Relaxed structures from a DFT study of interstitial C near the interface of SiO2 on the polar faces of 4H-SiC (model 3)

They can include metastable forms and reference structures, such as a clean host or a free molecule. Learned potentials proposed many of the starting structures, and made any amorphous part.

A periodic cell (C92H8O62Si119, charge +2), relaxed in r2SCAN:
281
Lattice="11.0972 0 0 -0.4268 11.089 0 -0.2774 0.1456 26.3739" pbc="T T T"
C 4.124 4.497 0.595
C 3.273 7.485 0.584
C 0.039 0.052 0.74
C 8.032 0.788 0.662
C 5.029 1.525 0.69
C 1.96 2.183 0.744
C 10.129 3.011 0.721
C 7.136 3.765 0.666
C 1.154 5.22 0.737
C 5.509 9.645 0.669
C 9.297 5.966 0.788
C 6.312 6.709 0.752
C 0.332 8.172 0.784
C 8.508 8.985 0.814
C 2.415 10.409 0.835
Si 3.716 2.752 1.218
Si 9.771 1.261 1.258
Si 6.738 2.027 1.293
Si 0.726 3.497 1.321
Si 8.848 4.241 1.307
Si 5.849 4.98 1.289
Si 2.866 5.739 1.251
Si 8.028 7.204 1.329
Si 5.012 7.941 1.288
Si 4.19 10.883 1.268
Si -0.105 6.455 1.355
Si 2.029 8.656 1.362
Si 10.229 9.446 1.392
Si 7.172 10.185 1.358
Si 1.624 0.543 1.609
C 9.729 1.273 3.194
C 6.727 2.019 3.192
C 3.723 2.758 3.159
C 0.747 3.495 3.224
C 8.854 4.233 3.21
C 5.859 4.977 3.188
C 2.885 5.726 3.173
C -0.097 6.456 3.246
C 8.015 7.213 3.224
C 5.01 7.938 3.194
C 7.164 10.16 3.237
C 4.169 10.885 3.194
C 2.04 8.662 3.257
C 10.176 9.421 3.278
C 1.615 0.54 3.405
Si 6.301 0.296 3.834
Si 8.439 2.505 3.821
Si 5.437 3.252 3.804
Si 2.459 3.997 3.812
Si 10.564 4.732 3.845
Si 7.576 5.472 3.822
Si 4.584 6.211 3.817
Si 6.723 8.429 3.836
Si 3.744 9.165 3.848
Si 3.345 1.045 3.87
Si 0.31 1.789 3.89
Si 1.611 6.939 3.858
Si 9.725 7.691 3.864
Si 0.767 9.881 3.929
Si 8.879 10.649 3.858
C 6.302 0.29 5.741
C 8.437 2.506 5.734
C 5.444 3.251 5.719
C 2.463 3.993 5.731
C 7.577 5.47 5.733
C 4.588 6.21 5.729
C 6.722 8.422 5.744
C 3.331 1.039 5.769
C 0.32 1.781 5.782
C 10.57 4.734 5.751
C 1.612 6.943 5.763
C 9.718 7.687 5.768
C 3.742 9.166 5.756
C 0.762 9.892 5.811
C 8.869 10.641 5.762
Si 6.725 2.018 6.336
Si 8.863 4.237 6.343
Si 5.867 4.978 6.336
Si 1.612 0.543 6.382
Si 9.712 1.278 6.37
Si 3.743 2.768 6.355
Si 0.756 3.508 6.366
Si 2.889 5.713 6.362
Si -0.096 6.457 6.375
Si 8.007 7.193 6.358
Si 5.016 7.928 6.362
Si 2.043 8.661 6.395
Si 10.143 9.407 6.394
Si 7.157 10.144 6.358
Si 4.173 10.887 6.37
C 6.722 2.014 8.24
C 8.869 4.241 8.244
C 5.866 4.976 8.245
C 1.606 0.54 8.287
C 9.714 1.272 8.264
C 3.736 2.765 8.259
C 0.758 3.507 8.269
C 2.887 5.715 8.271
C -0.089 6.466 8.281
C 8.012 7.193 8.264
C 5.013 7.922 8.27
C 2.038 8.665 8.298
C 10.145 9.408 8.297
C 7.156 10.134 8.264
C 4.166 10.882 8.268
Si 7.157 3.747 8.83
Si 8.004 0.775 8.853
Si 5.009 1.523 8.857
Si 2.03 2.269 8.884
Si 10.145 2.998 8.86
Si 4.158 4.487 8.878
Si 1.184 5.231 8.9
Si 9.302 5.97 8.873
Si 6.306 6.7 8.868
Si 3.307 7.43 8.917
Si 0.332 8.189 8.931
Si 8.444 8.91 8.906
Si 5.446 9.646 8.88
Si 2.459 10.39 8.904
Si 10.565 11.132 8.905
C 7.162 3.748 10.725
C 7.995 0.764 10.754
C 4.999 1.523 10.767
C 2.017 2.27 10.801
C 10.142 2.987 10.758
C 4.155 4.484 10.808
C 1.181 5.234 10.813
C 9.32 5.974 10.78
C 6.315 6.699 10.782
C 3.299 7.423 10.843
C 8.454 8.905 10.837
C 5.443 9.636 10.78
C 2.457 10.395 10.813
C -0.539 11.135 10.824
C 0.338 8.204 10.863
Si 6.724 2.016 11.276
Si 8.885 4.24 11.31
Si 5.885 4.975 11.321
Si 1.6 0.538 11.422
Si 9.685 1.269 11.383
Si 3.715 2.753 11.374
Si 0.735 3.513 11.395
Si 8.031 7.168 11.414
Si 5.014 7.911 11.405
Si 7.147 10.126 11.392
Si 4.169 10.871 11.39
Si 2.868 5.702 11.483
Si -0.076 6.478 11.453
Si 2.048 8.687 11.496
Si 10.153 9.427 11.505
C 6.716 2.021 13.177
C 8.9 4.252 13.18
C 1.595 0.571 13.311
C 9.643 1.262 13.307
C 0.702 3.513 13.277
C 5.883 4.953 13.259
C 5.027 7.87 13.288
C 7.135 10.113 13.278
C 4.188 10.876 13.281
C 3.703 2.745 13.381
C -0.057 6.494 13.367
C 8.035 7.141 13.358
C 2.082 8.715 13.445
C 2.865 5.669 13.462
C 10.155 9.457 13.481
Si 5.426 3.229 13.552
Si 6.307 0.303 13.816
Si 0.257 1.787 13.833
Si 8.404 2.551 13.769
Si 7.605 5.386 13.836
Si 3.329 0.98 13.911
Si 10.563 4.779 13.906
Si 4.606 6.157 13.936
Si 6.728 8.365 13.869
Si 2.351 3.922 14.047
Si 9.74 7.692 14.022
Si 3.849 9.155 13.986
Si 8.783 10.64 14.008
Si 1.643 6.996 14.064
Si 0.804 9.982 14.081
O 6.459 0.586 15.412
O 0.056 1.872 15.436
C 7.962 3.45 15.37
O 3.404 0.857 15.531
O 10.375 4.913 15.529
O 4.853 5.966 15.536
H 9.698 7.644 15.502
O 6.71 8.252 15.492
O 4.244 9.168 15.61
O 8.468 10.716 15.636
O 2.047 3.601 15.665
O 1.725 7.169 15.702
O 1.015 10.242 15.716
C 7.53 4.561 15.763
Si 0.983 2.632 16.524
Si 5.562 8.778 16.524
Si 7.131 11.139 16.484
Si 2.398 0.164 16.609
H 7.112 5.06 16.624
Si 10.55 4.901 17.145
Si 4.693 6.101 17.143
O 1.674 1.434 17.329
Si 1.847 6.778 17.279
O 6.329 9.978 17.293
O 7.919 1.267 17.457
O -0.039 3.407 17.504
O 3.17 5.908 17.536
O 5.211 7.583 17.546
O 0.643 5.824 17.622
O 5.529 4.928 17.848
O 2.74 10.543 17.814
O 9.329 5.539 17.997
O 1.802 7.913 18.412
Si 7.617 1.709 18.978
O 7.054 3.225 18.999
Si 5.733 4.124 19.256
O 10.497 7.674 19.43
Si 2.588 10.549 19.439
Si 9.617 6.294 19.454
O 4.474 3.185 19.617
O 6.541 0.714 19.676
Si 0.895 8.256 19.738
O 9.015 1.638 19.782
O 1.153 9.866 19.84
O 3.838 9.629 19.916
O 3.073 0.963 20.046
O 8.152 6.682 19.985
O 10.401 5.175 20.337
O 5.979 5.225 20.399
O 5.87 7.88 20.507
Si 3.851 2.197 20.764
Si 6.771 6.577 20.815
Si 4.777 8.95 21.049
O 1.357 7.644 21.169
Si 6.289 0.618 21.297
Si 9.069 1.703 21.398
O 5.036 1.561 21.665
O 2.927 3.072 21.744
O 5.593 10.176 21.742
O 9.421 3.201 21.839
Si 10.359 4.51 21.816
O 10.134 0.658 21.998
O 7.613 1.252 21.974
O 2.799 5.719 22.084
O 3.808 8.154 22.053
Si 2.467 7.292 22.303
O 0.701 4.162 22.426
O 7.128 6.437 22.386
Si 2.301 4.273 22.619
O 9.654 5.596 22.759
O 8.744 9.634 23.252
Si 8.274 6.015 23.44
Si 9.507 11.055 23.439
O 2.011 7.605 23.862
O -0.12 11.016 24.107
O 2.709 4.199 24.2
O 8.682 7.282 24.337
Si 8.064 8.745 24.423
O 9.036 0.835 24.456
O 7.786 4.906 24.481
O 6.456 8.616 24.519
O 5.288 4.146 24.597
O 7.141 2.429 24.657
O 3.961 9.118 24.683
O 5.964 11.103 24.657
O 4.08 6.415 24.753
Si 3.168 7.738 25.046
Si 3.922 4.83 25.096
Si 7.597 0.991 25.179
Si 6.766 3.881 25.181
Si 5.389 9.675 25.183
Si 0.827 0.39 25.553
O 1.367 1.965 25.699
O 8.539 9.453 25.791
O 1.748 10.543 25.785
H 4.759 1.652 25.964
H 9.885 3.181 25.995
H 0.823 5.36 26.011
H 6.052 6.855 26.03
H 9.056 6.126 26.073
H 0.056 8.328 26.059

A periodic cell (C92H8O62Si119, charge +2), relaxed in r2SCAN:
281
Lattice="11.0972 0 0 -0.4268 11.089 0 -0.2774 0.1456 26.3739" pbc="T T T"
C 4.12 4.502 0.596
C 3.269 7.491 0.585
C 0.036 0.058 0.746
C 8.027 0.793 0.669
C 5.026 1.531 0.693
C 1.955 2.189 0.745
C 10.125 3.018 0.722
C 7.133 3.771 0.668
C 1.15 5.227 0.737
C 5.504 9.651 0.671
C 9.293 5.974 0.786
C 6.307 6.715 0.754
C 0.33 8.18 0.785
C 8.504 8.988 0.815
C 2.414 10.416 0.843
Si 3.712 2.758 1.22
Si 9.768 1.268 1.261
Si 6.735 2.034 1.296
Si 0.722 3.503 1.322
Si 8.844 4.248 1.307
Si 5.846 4.986 1.29
Si 2.863 5.745 1.252
Si 8.024 7.21 1.333
Si 5.007 7.947 1.289
Si 4.187 10.89 1.273
Si -0.109 6.463 1.354
Si 2.026 8.663 1.365
Si 10.224 9.452 1.394
Si 7.168 10.19 1.359
Si 1.622 0.55 1.614
C 9.725 1.282 3.196
C 6.723 2.028 3.195
C 3.719 2.767 3.16
C 0.743 3.504 3.225
C 8.85 4.243 3.211
C 5.855 4.986 3.189
C 2.881 5.735 3.174
C -0.102 6.465 3.246
C 8.011 7.222 3.226
C 5.005 7.947 3.195
C 7.16 10.169 3.238
C 4.166 10.894 3.197
C 2.036 8.671 3.259
C 10.171 9.431 3.28
C 1.611 0.55 3.409
Si 6.297 0.305 3.836
Si 8.435 2.515 3.823
Si 5.433 3.262 3.805
Si 2.455 4.006 3.814
Si 10.56 4.742 3.845
Si 7.572 5.481 3.823
Si 4.58 6.221 3.818
Si 6.719 8.438 3.837
Si 3.74 9.175 3.849
Si 3.341 1.054 3.873
Si 0.306 1.799 3.893
Si 1.607 6.949 3.858
Si 9.721 7.701 3.865
Si 0.763 9.89 3.931
Si 8.875 10.659 3.859
C 6.297 0.302 5.742
C 8.432 2.519 5.735
C 5.439 3.262 5.72
C 2.458 4.005 5.732
C 7.573 5.482 5.733
C 4.584 6.222 5.728
C 6.718 8.435 5.744
C 3.326 1.051 5.771
C 0.315 1.792 5.785
C 10.566 4.746 5.751
C 1.608 6.955 5.761
C 9.715 7.7 5.767
C 3.738 9.179 5.757
C 0.757 9.905 5.812
C 8.864 10.654 5.763
Si 6.72 2.03 6.337
Si 8.858 4.25 6.343
Si 5.863 4.99 6.335
Si 1.607 0.556 6.385
Si 9.707 1.29 6.372
Si 3.739 2.779 6.356
Si 0.751 3.52 6.367
Si 2.884 5.726 6.36
Si -0.099 6.471 6.373
Si 8.003 7.207 6.356
Si 5.011 7.942 6.36
Si 2.038 8.674 6.396
Si 10.14 9.42 6.394
Si 7.152 10.157 6.359
Si 4.169 10.9 6.372
C 6.718 2.028 8.241
C 8.864 4.256 8.243
C 5.861 4.99 8.243
C 1.601 0.555 8.292
C 9.708 1.287 8.268
C 3.731 2.776 8.26
C 0.753 3.521 8.27
C 2.88 5.73 8.266
C -0.093 6.482 8.278
C 8.008 7.211 8.259
C 5.007 7.938 8.267
C 2.034 8.681 8.298
C 10.142 9.425 8.297
C 7.151 10.152 8.264
C 4.161 10.898 8.272
Si 7.153 3.759 8.828
Si 10.986 0.061 8.91
Si 7.998 0.792 8.859
Si 5.007 1.539 8.863
Si 2.025 2.284 8.886
Si 10.139 3.014 8.862
Si 4.15 4.5 8.872
Si 1.178 5.247 8.898
Si 9.298 5.987 8.868
Si 6.301 6.717 8.859
Si 3.301 7.445 8.913
Si 0.328 8.204 8.93
Si 8.44 8.93 8.902
Si 5.441 9.661 8.88
Si 2.455 10.406 8.909
C 7.158 3.762 10.723
C 10.979 0.069 10.834
C 7.989 0.784 10.764
C 4.999 1.54 10.781
C 2.012 2.285 10.803
C 10.136 3.006 10.762
C 4.144 4.498 10.793
C 1.173 5.249 10.81
C 9.315 5.995 10.77
C 6.311 6.718 10.765
C 3.292 7.438 10.838
C 8.451 8.93 10.826
C 5.439 9.653 10.78
C 2.455 10.412 10.819
C 0.334 8.222 10.861
Si 6.724 2.036 11.296
Si 8.879 4.266 11.305
Si 5.873 4.992 11.294
Si 1.598 0.555 11.428
Si 9.675 1.293 11.397
Si 3.71 2.772 11.374
Si 0.729 3.529 11.397
Si 8.028 7.195 11.392
Si 5.009 7.926 11.394
Si 7.143 10.144 11.392
Si 4.168 10.885 11.401
Si 2.86 5.716 11.474
Si -0.082 6.495 11.45
Si 2.045 8.702 11.496
Si 10.149 9.445 11.504
C 6.714 2.047 13.223
C 8.896 4.275 13.172
C 5.87 4.976 13.2
C 1.595 0.587 13.317
C 9.625 1.288 13.338
C 0.692 3.527 13.279
C 8.035 7.175 13.319
C 5.021 7.882 13.274
C 7.133 10.13 13.277
C 4.192 10.887 13.299
C 3.698 2.764 13.382
C -0.06 6.512 13.367
C 2.079 8.727 13.446
C 2.857 5.681 13.451
C 10.157 9.473 13.476
Si 5.418 3.262 13.55
Si 6.312 0.313 13.843
Si 0.253 1.8 13.84
Si 8.396 2.613 13.804
Si 7.578 5.444 13.783
Si 6.723 8.379 13.847
Si 3.33 0.996 13.918
Si 10.554 4.799 13.903
Si 4.603 6.162 13.904
Si 2.343 3.936 14.045
Si 9.733 7.708 14.011
Si 3.847 9.156 13.992
Si 8.782 10.646 14.011
Si 1.642 7.008 14.064
Si 0.806 9.996 14.084
O 0.062 1.87 15.445
C 7.673 4.421 15.368
O 6.483 0.53 15.452
O 3.415 0.87 15.538
O 10.368 4.911 15.527
O 4.889 5.914 15.488
H 9.672 7.65 15.49
O 6.709 8.225 15.466
O 4.237 9.116 15.619
O 8.479 10.646 15.645
C 7.872 3.236 15.715
O 2.045 3.605 15.662
O 1.744 7.164 15.701
O 1.027 10.251 15.719
H 7.816 2.499 16.51
Si 0.99 2.634 16.529
Si 5.555 8.688 16.519
Si 7.138 11.01 16.507
Si 2.412 0.17 16.616
Si 10.556 4.902 17.141
Si 4.738 5.993 17.098
O 1.687 1.439 17.337
Si 1.892 6.74 17.27
O 6.318 9.873 17.315
O 7.951 1.084 17.541
O -0.042 3.404 17.502
O 3.203 5.837 17.482
O 5.244 7.475 17.526
O 0.666 5.81 17.608
O 5.55 4.782 17.758
O 2.766 10.545 17.812
O 9.342 5.537 17.999
O 1.876 7.859 18.424
Si 7.624 1.6 19.037
O 7.073 3.115 18.963
Si 5.774 4.056 19.198
Si 9.642 6.294 19.449
O 10.54 7.659 19.399
Si 2.619 10.532 19.439
O 4.519 3.142 19.637
O 6.537 0.634 19.741
Si 0.937 8.227 19.723
O 9.023 1.572 19.827
O 1.186 9.838 19.819
O 3.868 9.614 19.924
O 8.193 6.718 19.993
O 3.095 0.94 20.06
O 6.045 5.202 20.291
O 10.412 5.171 20.341
O 5.879 7.852 20.512
Si 3.874 2.171 20.783
Si 6.796 6.551 20.782
Si 4.79 8.918 21.064
O 1.364 7.628 21.17
Si 6.289 0.573 21.364
Si 9.071 1.689 21.438
O 5.037 1.524 21.709
O 2.945 3.056 21.749
O 9.403 3.203 21.836
Si 10.364 4.499 21.817
O 5.594 10.13 21.801
O 10.154 0.669 22.039
O 7.618 1.225 22.018
O 2.791 5.698 22.09
O 3.813 8.121 22.057
Si 2.466 7.272 22.308
O 0.703 4.124 22.421
O 7.126 6.362 22.355
Si 2.302 4.25 22.622
O 9.672 5.585 22.771
O 8.728 9.639 23.258
Si 8.275 5.993 23.427
Si 9.508 11.046 23.467
O 2.006 7.598 23.863
O -0.12 10.989 24.128
O 2.71 4.186 24.205
O 8.66 7.276 24.31
Si 8.05 8.738 24.421
O 9.041 0.835 24.482
O 7.798 4.894 24.483
O 6.444 8.611 24.524
O 5.29 4.153 24.598
O 7.133 2.426 24.661
O 3.952 9.12 24.683
O 5.966 11.101 24.659
O 4.073 6.415 24.754
Si 3.162 7.739 25.047
Si 3.92 4.83 25.098
Si 7.594 0.992 25.188
Si 6.766 3.881 25.183
Si 5.381 9.676 25.185
Si 0.828 0.39 25.564
O 1.363 1.967 25.701
O 8.536 9.438 25.79
O 1.752 10.55 25.794
H 4.756 1.657 25.967
H 9.881 3.187 25.996
H 0.819 5.367 26.012
H 6.048 6.861 26.032
H 9.049 6.136 26.071
H 0.053 8.338 26.061

A periodic cell (C92H8O62Si119, charge +4), relaxed in r2SCAN:
281
Lattice="11.0972 0 0 -0.4268 11.089 0 -0.2774 0.1456 26.3739" pbc="T T T"
C 8.025 0.786 0.648
C 4.123 4.506 0.58
C 3.273 7.502 0.566
C 0.025 0.041 0.723
C 5.03 1.532 0.669
C 1.978 2.137 0.689
C 10.132 3 0.705
C 7.134 3.765 0.65
C 1.163 5.205 0.717
C 6.306 6.71 0.734
C 5.508 9.649 0.656
C 9.296 5.961 0.767
C 0.328 8.167 0.758
C 8.501 8.977 0.781
C 2.424 10.442 0.781
Si 3.731 2.775 1.216
Si 9.74 1.261 1.263
Si 6.738 2.036 1.285
Si 0.696 3.51 1.337
Si 8.833 4.246 1.302
Si 5.847 4.987 1.282
Si 2.867 5.749 1.251
Si -0.119 6.45 1.35
Si 8.015 7.202 1.319
Si 5.008 7.949 1.282
Si 4.206 10.896 1.269
Si 2.008 8.645 1.362
Si 10.204 9.432 1.391
Si 7.163 10.189 1.351
Si 1.567 0.531 1.625
C 3.718 2.757 3.141
C 9.726 1.267 3.183
C 6.724 2.017 3.18
C 0.751 3.485 3.209
C 8.855 4.229 3.196
C 5.857 4.976 3.176
C 2.884 5.73 3.161
C -0.096 6.453 3.23
C 8.014 7.209 3.208
C 5.008 7.937 3.182
C 2.038 8.671 3.236
C 7.164 10.155 3.224
C 4.167 10.887 3.181
C 10.172 9.418 3.263
C 1.61 0.535 3.398
Si 6.299 0.296 3.836
Si 8.429 2.505 3.827
Si 5.437 3.255 3.806
Si 2.461 4.002 3.819
Si 7.569 5.471 3.826
Si 4.584 6.214 3.821
Si 6.718 8.427 3.838
Si 3.745 9.166 3.848
Si 3.346 1.046 3.871
Si 0.295 1.788 3.903
Si 10.553 4.735 3.85
Si 1.607 6.939 3.86
Si 9.714 7.688 3.868
Si 0.756 9.875 3.941
Si 8.868 10.645 3.864
C 6.3 0.286 5.731
C 8.435 2.504 5.724
C 5.44 3.248 5.708
C 2.461 3.993 5.721
C 10.57 4.731 5.739
C 7.576 5.467 5.723
C 4.587 6.208 5.719
C 1.611 6.944 5.75
C 6.721 8.418 5.735
C 3.74 9.164 5.745
C 3.328 1.038 5.758
C 0.317 1.779 5.776
C 9.716 7.684 5.757
C 0.758 9.89 5.806
C 8.867 10.638 5.754
Si 6.723 2.013 6.342
Si 8.861 4.234 6.35
Si 5.866 4.975 6.343
Si 1.612 0.541 6.393
Si 9.71 1.273 6.379
Si 3.742 2.765 6.362
Si 0.757 3.506 6.375
Si 2.891 5.712 6.368
Si -0.095 6.456 6.382
Si 8.005 7.19 6.366
Si 5.015 7.926 6.368
Si 2.044 8.66 6.404
Si 10.142 9.402 6.405
Si 7.155 10.139 6.366
Si 4.172 10.884 6.375
C 6.72 2.012 8.232
C 8.867 4.238 8.236
C 5.864 4.974 8.238
C 1.604 0.538 8.282
C 9.712 1.269 8.258
C 3.733 2.763 8.252
C 0.756 3.505 8.263
C 2.884 5.714 8.263
C -0.091 6.463 8.274
C 8.01 7.19 8.258
C 5.011 7.919 8.263
C 2.036 8.663 8.291
C 10.142 9.405 8.292
C 7.154 10.131 8.258
C 4.163 10.88 8.26
Si 7.155 3.743 8.835
Si 8.002 0.771 8.86
Si 5.007 1.52 8.862
Si 2.029 2.267 8.892
Si 10.143 2.995 8.867
Si 4.157 4.484 8.884
Si 1.183 5.229 8.906
Si 9.301 5.967 8.879
Si 6.305 6.697 8.874
Si 3.306 7.428 8.924
Si 0.331 8.186 8.939
Si 8.442 8.907 8.915
Si 5.444 9.643 8.885
Si 2.458 10.388 8.911
Si 10.564 11.129 8.914
C 7.993 0.761 10.75
C 7.16 3.745 10.72
C 4.997 1.521 10.761
C 2.015 2.267 10.796
C 10.14 2.984 10.754
C 4.153 4.481 10.802
C 1.179 5.231 10.808
C 9.318 5.97 10.776
C 6.314 6.696 10.777
C 3.297 7.42 10.838
C 8.452 8.901 10.833
C 5.44 9.633 10.775
C 2.455 10.393 10.808
C -0.541 11.132 10.82
C 0.336 8.201 10.858
Si 6.721 2.013 11.282
Si 8.883 4.237 11.315
Si 5.883 4.972 11.328
Si 1.598 0.535 11.427
Si 9.683 1.266 11.389
Si 3.713 2.751 11.382
Si 0.733 3.511 11.399
Si 8.028 7.164 11.421
Si 5.012 7.908 11.41
Si 7.145 10.123 11.397
Si 4.167 10.869 11.393
Si 2.866 5.699 11.489
Si -0.079 6.475 11.458
Si 2.047 8.685 11.5
Si 10.15 9.424 11.512
C 6.714 2.018 13.174
C 8.897 4.248 13.179
C 1.593 0.568 13.308
C 9.641 1.259 13.305
C 0.7 3.51 13.274
C 5.881 4.95 13.256
C 5.024 7.867 13.286
C 7.133 10.109 13.274
C 4.186 10.874 13.277
C 3.701 2.743 13.376
C -0.059 6.491 13.364
C 8.033 7.137 13.358
C 2.079 8.712 13.44
C 2.864 5.666 13.457
C 10.154 9.453 13.477
Si 5.426 3.225 13.557
Si 6.305 0.299 13.816
Si 0.255 1.785 13.836
Si 8.402 2.548 13.773
Si 7.603 5.381 13.842
Si 3.327 0.977 13.912
Si 10.56 4.775 13.907
Si 4.604 6.155 13.939
Si 6.725 8.362 13.873
Si 2.348 3.92 14.048
Si 9.738 7.688 14.024
Si 3.847 9.153 13.988
Si 8.781 10.637 14.01
Si 1.641 6.994 14.063
Si 0.803 9.979 14.083
O 6.459 0.585 15.407
O 0.053 1.873 15.435
C 7.954 3.447 15.371
O 3.404 0.855 15.529
O 10.368 4.911 15.526
O 4.852 5.961 15.535
H 9.698 7.642 15.503
O 6.705 8.249 15.492
O 4.242 9.169 15.605
O 8.466 10.711 15.633
O 2.045 3.599 15.661
O 1.724 7.167 15.696
O 1.017 10.24 15.713
C 7.524 4.558 15.765
Si 0.981 2.631 16.527
Si 5.558 8.778 16.527
Si 7.13 11.136 16.483
Si 2.398 0.163 16.61
H 7.105 5.059 16.626
Si 10.546 4.9 17.144
Si 4.686 6.102 17.144
O 1.673 1.432 17.328
Si 1.843 6.778 17.275
O 6.326 9.979 17.292
O 7.917 1.272 17.447
O -0.039 3.409 17.503
O 3.163 5.903 17.531
O 5.199 7.585 17.545
O 0.632 5.833 17.619
O 2.741 10.544 17.814
O 5.529 4.934 17.853
O 9.321 5.535 17.993
O 1.802 7.918 18.404
Si 7.615 1.712 18.966
O 7.048 3.224 18.999
Si 5.73 4.126 19.257
Si 9.611 6.3 19.441
O 10.491 7.678 19.423
Si 2.583 10.551 19.436
O 4.469 3.191 19.623
O 6.55 0.709 19.674
Si 0.888 8.262 19.72
O 9.014 1.647 19.771
O 1.147 9.869 19.84
O 3.829 9.628 19.92
O 8.149 6.689 19.98
O 3.075 0.961 20.055
O 10.391 5.184 20.337
O 5.981 5.22 20.409
O 5.86 7.878 20.504
Si 3.859 2.193 20.762
Si 6.767 6.58 20.801
Si 4.773 8.951 21.043
O 1.351 7.643 21.157
Si 6.295 0.611 21.29
Si 9.067 1.711 21.38
O 5.05 1.564 21.665
O 5.59 10.173 21.749
O 2.94 3.06 21.763
O 9.411 3.204 21.845
Si 10.355 4.509 21.805
O 10.149 0.676 21.988
O 7.629 1.226 21.981
O 2.802 5.717 22.087
O 3.808 8.157 22.064
Si 2.463 7.292 22.275
O 0.697 4.153 22.419
O 7.133 6.456 22.38
Si 2.294 4.27 22.599
O 9.664 5.584 22.778
O 8.725 9.637 23.233
Si 8.277 6.022 23.42
Si 9.494 11.051 23.401
O 2.009 7.598 23.853
O -0.127 10.982 24.094
O 2.687 4.209 24.202
O 8.685 7.285 24.337
Si 8.055 8.739 24.397
O 9.06 0.818 24.471
O 7.768 4.938 24.487
O 6.448 8.618 24.521
O 7.175 2.441 24.646
O 5.274 4.116 24.595
O 3.943 9.138 24.687
O 5.962 11.116 24.651
O 4.101 6.419 24.756
Si 3.175 7.736 25.006
Si 3.917 4.83 25.065
Si 7.606 0.995 25.152
Si 6.765 3.887 25.154
Si 5.384 9.685 25.157
Si 0.773 0.371 25.532
O 1.411 1.939 25.713
O 8.537 9.446 25.777
O 1.783 10.635 25.788
H 4.762 1.659 25.943
H 9.884 3.175 25.98
H 0.831 5.34 25.992
H 6.047 6.857 26.013
H 0.041 8.318 26.033
H 9.046 6.128 26.051
